We ran HSE06 on r2SCAN geometries on In on Si's site at the Si core of the 90° Shockley partial in SiC [F-43m] (Burgers vector 1/6⟨112⟩, line along ⟨110⟩, glide plane (111), core structure: glide set, with the double-period reconstruction, one defect per 12.3 Å of line) (remark: not checked against measurements) and found that its most stable charge state (at the core, Fermi level at mid-gap) is 1 e, its most stable charge state (in the bulk, Fermi level at mid-gap) is -1 e, its transition level above the bulk valence band (+1/-1, at the core) is 1.16 eV, its transition level above the bulk valence band (+1/0, in the bulk) is 0.03 eV and its transition level above the bulk valence band (0/-1, in the bulk) is 0.47 eV.

When a surface Hf atom (bonded to 4 O and 3 Cl, and to O of the adsorbate; 1.9 Å below the adsorbate-free surface's top heavy atom) beside intact adsorbed MeOH on chlorinated m-HfO2(-111) with 2.3 terminal Cl per nm² plus 6.9 bridging Cl per nm² (coverage 0.76 × 10¹⁴ cm⁻²) is calculated with PBEsol ΔSCF on r2SCAN+rVV10 geometries (remark: its lab check passed, but had no case like this; less sure for a transition metal in a compound), the core-level Hf 4f7/2 binding-energy shift (relative to the substrate's own line) is 0.32 eV.

We ran TASK on r2SCAN geometries on R3m-structured InGaZnO4 with 4.9×10²⁰ Ta atoms per cubic centimeter in place of 4% of its Ga atoms (Ga/Zn layer-ordered crystal, periodic neutral dopants, pristine r2SCAN cell, no SOC) (remark: the same calculation in HSE06 missed its lab check) and found that its Fermi level above the valence band edge is 3.674 eV, its rise of the absorption edge is 1.012 eV, its optical effective mass of the electrons is 0.423 m_e and its unscreened plasma energy is 1.79 eV.

When the band of the symmetric C-H stretch of CH3 bonded to O (one mode per cell) at the reacting site after the step O-HfCl3* + MeOH → O-HfCl2(OMe)* + HCl (earlier: HfCl4 binds at O-H and loses Cl as HCl) on alpha-cristobalite SiO2 (101) surface carrying 4.9 × 10¹⁴ single silanols/cm² (cell area 1.6 nm²) is calculated with PBEsol (remark: not checked against measurements; the product may have lower forms), the infrared intensity (per cell, field normal to the surface) is 3.4 km/mol.